compound; symmetry; functional; result
Sb₈Se₅S₇; Pm, no. 6; PET-MAD-S 1.6+D3(BJ) (machine-learned potential); formation enthalpy -0.34 eV/atom
Hf3Sb; P63/mmc; DFT (PBE); near-Fermi-level density of states (DOS, window half-width ≈ 0.2 eV) 1.204 states/eV per atom